Simulation summary

1. AgLaO (P4/nmm): MACE-MPA-0 (machine-learned potential) shear modulus (Hill average) 26.73 GPa, Young's modulus (Hill average) 68.65 GPa, elastic constant C11 98.38 GPa, elastic constant C12 34.21 GPa, elastic constant C13 34.56 GPa, elastic constant C33 76.49 GPa
2. CdCu$_{2}$SiSe$_{2}$Te$_{2}$ (Fmm2), -2.25% equibiaxial strain in (100): PET-OMAD-S (machine-learned potential) volume 24.0 Å³ per atom
3. Na2SiMoN4 (I-4), +4.5% biaxial strain in the (001) plane, other dimensions held: HSE06 calculated smallest direct gap 3.518 eV, hole mass (harmonic mean over directions) 1.685 m_e, energy relative to the unstrained cell 27.85 meV/atom, mean in-plane stress, positive in tension 6.521 GPa
4. LaSnTe3 (P-31m): r²SCAN+D3(BJ) calculated band gap 0.75 eV
5. Co$_{3}$ZrV$_{2}$ (P4/mmm): LDA bulk modulus 213 GPa
6. Al$_{2}$Ga$_{3}$PSb$_{4}$ (R3m), ε_[11$\bar{2}$0] = -2.4%, uniaxial: r2SCAN density of states within about 0.2 eV of the Fermi level 0.019 states/eV per atom, energy relative to the unstrained cell 4.465 meV/atom, uniaxial stress, positive in tension -2.213 GPa
7. Ga$_{4}$Fe$_{2}$Sc (I4/mmm), at a pressure of 8 GPa: PET-OMat-S (machine-learned potential) volume 13.8 Å³ per atom
8. HfSn$_{3}$SSe$_{7}$ (Cm): GW (G₀W₀@r²SCAN) calculated band gap 0.63 eV
9. Cd$_{4}$S$_{2}$SeTe (C2): r2SCAN energy of formation -0.71 eV per atom
10. Mo4Ru5Al (P4/mmm): PET-OMat-S (machine-learned potential) energy of formation -0.07 eV per atom
11. Pu2Pt2Ge (P4/mbm): HSE06 (remark: not the ground state; doubtful: the cell isn't fully relaxed) net moment 2.02 μB per atom
12. ScInSe$_{2}$ (C2/m): HSE06 density of states within about 0.4 eV of the Fermi level 0.045 states/eV per atom